DFT results

a shorted capacitor of polar (Pca21) Hf0.5Zr0.5O2 (001) between W(110) electrodes (8 cation planes thick, ordered alloy, bcc W strained to fit the film, single domain, polarization counted from cubic fluorite, with Si in place of all the outermost cations at its top interface, polarized toward the top interface) was studied in r2SCAN+rVV10 (remark: the same calculation in HSE06 missed its lab check), where its φBn at the interface where P points from the electrode into the film equals 1.53 eV, its electron barrier Φe at the interface with positive bound polarization charge equals 1.23 eV, its hole SBH at the interface on the tail side of the polarization vector equals 3.09 eV and its hole barrier Φh at the interface with positive bound polarization charge equals 3.39 eV.